CHGNet 0.3.0 (machine-learned potential) predicts that Bi2O8SbV (space group #82) has a cell volume per atom of 13.6 Å^3/atom.